Within r2SCAN meta-GGA, an H atom (neighbours Zn at 1.70 Å (which has 3 O), Zn at 1.73 Å (3 O); nearest O at 2.63 and 2.65 Å) with the most spin in its sphere at interstitial H (charge 0; as H on metal; nearest metals Zn at 1.7 Å, Zn at 1.7 Å, Ga at 3.1 Å, Ga at 3.2 Å and Zn at 3.4 Å) in amorphous InGaZnO4 (remark: a learned potential made the glass; the structure isn't a minimum in HSE06; this form is never the stable one in HSE06) is found to have a Fermi contact term of the ¹H hyperfine interaction of 398 MHz, a ¹H hyperfine coupling tensor principal component (smallest in magnitude) of 397 MHz, a second-strongest principal hyperfine coupling to the hydrogen-1 nucleus of 398 MHz and a largest-magnitude principal value of the ¹H hyperfine tensor of 400 MHz.